We ran PET-OMAD-S (machine-learned potential) on orthorhombic columbium (Fddd) (-0.75% biaxial strain in the (010) plane) (remark: without LO-TO splitting) and found that its maximum zone-center phonon frequency (no LO-TO splitting) is 206 1/cm.

When MgAuAs (P63mc) is calculated with PBEsol, the atomic volume is 19 Å³ per atom.